{"compound": "trigonal Sc3InSe6", "space_group": "P3m1", "method": "r2SCAN+rVV10", "magnetic moment per atom [Bohr magnetons per atom]": 0.00}
{"compound": "triclinic Ta3O4N", "space_group": "P-1", "method": "DFT (r2SCAN)", "average volume per atom [A^3/atom]": 11.8}
{"compound": "tetragonal MnZn2P2", "space_group": "P-4m2", "method": "r2SCAN+rVV10", "magnetic moment per atom [Bohr magnetons per atom]": 0.00}
{"compound": "NiAl2ZrN4", "space_group": "P3m1", "method": "DFT (r2SCAN)", "ΔE_f [eV per atom]": -1.26}